DFT results

Compound  Space group  Method  Poisson's ratio (Hill average)  Longitudinal speed of sound in a polycrystal [km/s]  Transverse speed of sound in a polycrystal [km/s]  Elastic Debye temperature [K]
L12 ZnPt3  Pm-3m  DFT-PBEsol  0.345  4.403  2.139  293.1